amorphous phase of Hf2Si2O5N2, reaction Hf-O + HBr → Hf-Br + H-O of one molecule with one Hf-O bond, for one typical Hf–O bond of length 2.09 Å, Hf bound to 5 O and 2 N, departing O bound to 3 Hf, Hf–O–Hf angles of 99° and 132° to this bond / r2SCAN+rVV10 (remark: this method missed its lab check on reaction energies; a learned potential made the glass; other bonds change too; the search is unsure in glasses with a metal; the molecule splits at another bond first; the attacked bond doesn't fully break) / reaction free energy ΔG (T = 25 °C, p = 1 bar for each gas) 2.38 eV / reaction free energy ΔG (T = 400 °C, p = 1 bar for each gas) 3.03 eV / reaction free energy ΔG (T = 900 °C, p = 1 bar for each gas) 3.86 eV